HSE gives Cl on O's site in LiNbO3-type ZnSnO3 (R3c) an E(+1/0) - E_VBM of 3.13 eV and an E_CBM - E(+1/0) of 0.01 eV.
r2SCAN with HSE06 band edges gives a Be-on-B substitution in delta-BiB₃O₆ (Wyck. 4a, frac. coords. 0.0 0.82 0.08) (remark: further charges may be stable) an E(0/−1) - E_VBM of 1.00 eV and an E_CBM - E(0/−1) of 4.37 eV.
DD-RSH-CAM predicts that an O-on-P substitution in BaP₈ (P1̄, triclinic) (Wyckoff site 2i, x = 0.1, y = 0.38, z = 0.67) has an E(+1/−1) - E_VBM of 0.57 eV and an E_CBM - E(+1/−1) of 0.89 eV.
PBE0 predicts that a Mg-on-Ga substitution adjacent to a S-on-O substitution in beta-Ga₂O₃ (C2/m, monoclinic) (remark: Mg_Ga–S_O(+5) has rearranged away from the named sites; Mg_Ga–S_O(+5) may not be converged) has an E(+5/+3) - E_VBM of 1.73 eV.